Computed values

| crystal | space group | theory | magnetic moment [μB/atom] |
|---|---|---|---|
| BeSiO3 | P21 | r2SCAN+rVV10 | 0.00 |
| Ag5Ga2 | C2/c | r2SCAN+rVV10 | 0.00 |